Calculated properties

* Ti2AgAl3 (R-3m), neutral silver vacancy, vs. pure elements, 24 atoms/cell: HSE06 (remark: doubtful: it includes the strain energy of another functional's geometry) formation energy 0.58 eV
* HfZr2TiS8 (Cm), neutral Hf-on-Zr antisite (site 2 of 2), 24-atom cell, from the pure elements: LDA (remark: doubtful: it includes the strain energy of another functional's geometry) formation energy -0.07 eV
* BaSe2O5 (C2/c), neutral oxygen vacancy (site 1 of 3), vs. pure elements, 32 atoms/cell: HSE06+D3(BJ) (remark: doubtful: it includes the strain energy of another functional's geometry) formation energy 2.28 eV
* Zn8S5Se2Te (P3m1), neutral Se vacancy (site 1 of 2), 48-atom cell, from the pure elements: PET-OMat-S (machine-learned potential) formation energy 3.38 eV
* Co4PdSe8 (I-4m2), neutral cobalt vacancy, vs. pure elements, 26 atoms/cell: HSE06 (remark: doubtful: it includes the strain energy of another functional's geometry) formation energy 2.51 eV
* Ta2WCo9 (P4/mmm), neutral tungsten vacancy, vs. pure elements, 48 atoms/cell: r2SCAN formation energy 3.42 eV
* inverse perovskite La3InO, neutral lanthanum vacancy, vs. pure elements, 40 atoms/cell: AM05 (remark: doubtful: it includes the strain energy of another functional's geometry) formation energy 1.89 eV
* NbPtPd4 (Cmmm), neutral platinum-on-niobium antisite defect, vs. pure elements, 36 atoms/cell: PET-MAD-S 1.6 (machine-learned potential) formation energy 1.95 eV
* Ge8Si5C3 (Cm), neutral Ge-on-C antisite (site 1 of 3), 48-atom cell, from the pure elements: PBEsol formation energy -1.80 eV
* Ba2PI (R-3m), neutral phosphorus vacancy, vs. pure elements, 28 atoms/cell: PET-OMat-S (machine-learned potential) formation energy 3.16 eV
* ordered Hf1.5Zr0.5CTe (P3m1), neutral zirconium vacancy, vs. pure elements, 32 atoms/cell: PET-MAD-S 1.6 (machine-learned potential) formation energy 3.69 eV
* ordered Sc3SiTe1.5Se0.5 (P-1), neutral tellurium-on-scandium antisite defect (next to 1 Se, 2 Si and 3 Te), vs. pure elements, 36 atoms/cell: PET-OMat-S (machine-learned potential) formation energy 2.67 eV
* Ga2Al5PAs6 (Cm), neutral gallium-on-aluminum antisite defect (site 5 of 5), vs. pure elements, 28 atoms/cell: PET-MAD-S 1.6 (machine-learned potential) formation energy 0.35 eV
* In7P4Sb3 (P1), neutral antimony vacancy (site 1 of 3), vs. pure elements, 28 atoms/cell: r2SCAN formation energy 2.22 eV
* MgScPt4Si2 (Amm2), neutral platinum-on-silicon antisite defect (6-fold site), vs. pure elements, 24 atoms/cell: HSE06 (remark: doubtful: it includes the strain energy of another functional's geometry) formation energy 2.27 eV
* Y3Pd12Ag (P4/mmm), neutral silver-on-yttrium antisite defect (site 2 of 2), vs. pure elements, 32 atoms/cell: MS-B86bl (remark: doubtful: it includes the strain energy of another functional's geometry) formation energy 3.47 eV
* Ba2CuWO6 (I4/mmm), neutral barium vacancy, vs. pure elements, 30 atoms/cell: PBEsol (remark: doubtful) formation energy 8.11 eV
* MnFe14Co (Cmmm), neutral iron vacancy (site 2 of 6), vs. pure elements, 32 atoms/cell: PBEsol formation energy 2.40 eV
* IrCo4Al5 (Cmmm), neutral aluminum vacancy (next to 6 Al and 8 Co), vs. pure elements, 40 atoms/cell: HSE06 (remark: doubtful: it includes the strain energy of another functional's geometry) formation energy 3.27 eV
* ordered PtSe1.5Te0.5 (P3m1), neutral selenium-on-platinum antisite defect (site 3 of 4), vs. pure elements, 36 atoms/cell: r2SCAN+D3(BJ) formation energy 1.80 eV
* Zr8N7 (C2/m), neutral nitrogen self-interstitial, 30-atom host supercell, Zr-rich regime: r2SCAN formation energy 0.58 eV
* Na3AuIn2 (Fd-3m), neutral gold vacancy, vs. pure elements, 24 atoms/cell: PET-OMat-S (machine-learned potential) formation energy 1.12 eV
* Ba3Au4 (R-3), neutral barium vacancy, 28-atom host supercell, Au-rich regime: HSE06 (remark: doubtful: it includes the strain energy of another functional's geometry) formation energy 0.07 eV
* Sn4Sb3Te (Cmmm), neutral Sn vacancy (next to 5 Sb and 1 Te), 32-atom cell, from the pure elements: HSE06 (remark: doubtful: it includes the strain energy of another functional's geometry) formation energy 0.97 eV